{"formula": "LiTiVO4", "sg": "P43", "xc": "r²SCAN+U", "formation energy [eV per atom]": -2.85}